Computed values

* 4H-SiC (P6₃mc), beryllium-for-silicon substitution next to a magnesium-for-silicon substitution (Be_Si–Mg_Si), 4H polytype, charge -1, spin 1/2, on the hexagonal site of Si and the hexagonal site of Si, about C1 symmetry, nucleus: C with 1 Be at 1.78 Å, 2 Si at 1.86 Å and 1 Mg at 2.19 Å, 3.6 Å from the atom with the most spin: PBEsol on HSE06 geometries (remark: may be spin-contaminated) isotropic HFCC for ¹³C -0.51 MHz, axial component b of the carbon-13 hyperfine tensor (A∥ = a + 2b) -0.41 MHz, local spin population from Voronoi analysis 0.021 electrons
* cubic C (Fd-3m), sodium substitutional (Na_C), charge 0, spin 3/2, about Td symmetry, nucleus: C with 4 C at 1.52 to 1.55 Å, 2.28 Å from the atom with the most spin, mean of 12 alike: PBEsol on HSE06 geometries isotropic HFCC for ¹³C 11.3 MHz, axial component b of the carbon-13 hyperfine tensor (A∥ = a + 2b) 1.57 MHz, local spin population from Voronoi analysis 0.037 electrons